DFT results

compound; symmetry; functional; energy of formation [eV/atom]
hexagonal MgWN₂; P6₃mc; PET-OMat-S (machine-learned potential); -0.63
trigonal BaSrAlGa₃O₈; P3; rMS-RPBEl; -2.32
SrSc2HfO6; P-3m1; DFT-LDA; -3.66
tetragonal AgGaAl₅; P4/mmm; N12; 0.10